Computed values

Crystal, Case, Method, Remark, Bader charge on Zr in the ground state [e], "Zr Bader charge (core-hole state, incl. hole charge) [e]", Bader electrons gained by the adsorbate upon core-hole creation (overestimates the charge transfer)
amorphous SiO2 bearing 4.1 fluorine atoms per square nanometer, "Zr atom (bonded to 4 Cl, and to F of the surface) of intact adsorbed ZrCl4, coverage 0.69 per nm²", r²SCAN on r²SCAN+rVV10 geometries, "one small patch, and a learned potential made the glass; the surface is metastable, as it has a lower form", 2.35, 2.28, 0.06